First-principles data

According to PBE+U, Ba₂SrMn₂O₇ (I4/mmm) has an a-axis length of 3.974 angstrom and a c of 20.98 angstrom.
According to HSE03, Pb₃ZrTi₂O₉ (Pm) has a calculated minimum vertical band gap of 3.240 eV.
According to GGA-PBE, HfTi₄C₂N₃ (Imm2) (-2% isotropic strain within the (001) plane) has a volume per atom of 10.0 Å^3/atom.
At the PBE+D3(BJ) level, hafnium oxide (P3̄m1) shows a frequency of the lowest Γ-point optical mode (negative values denote imaginary frequencies) of 280.4 cm-1, a one-third of the trace of the high-frequency dielectric tensor of 4.031, a mean long-wavelength refractive index of 2.008 and an optical anisotropy Δn (ne − no) of -0.547. Measurements on HfO2 (phase not stated) find an electronic permittivity of 4 (from refractive index squared) and a refractive index of 1.95 (infrared).
According to WC, nickel (I4/mmm) (at p = 4 GPa) has a density of states within about 0.2 eV of the Fermi energy of 1.318 states/eV per atom, a Fermi-surface average of vF of 3.397 10⁵ m/s, a near-EF spin polarization of -59.09 % and a largest on-site spin moment of 0.601 μ_B. In the lab, Ni (fcc, Fm-3m) at ambient pressure shows an ordered moment of 0.6 μB (for Ni, 0 K, neutron diffraction).
According to GW (G₀W₀@PBE), cubic barium titanate has a calculated band-gap energy of 2.93 eV. Experiment gives it a band gap of 3.41 eV (thermal gap from high-temperature equilibrium conductivity (above 600 C), conductivity minimum vs PO2).
At the BLYP level, γ-copper(I) bromide (uniaxial [110] strain of +1.6%) shows a frequency of the lowest Γ-point optical mode (negative values denote imaginary frequencies) of 102.4 cm-1.
At the GGA-PBE level, Fe₃AlO₆ (R3) (uniaxial [0001] strain of +0.8%) shows a calculated band-gap energy of 0.52 eV.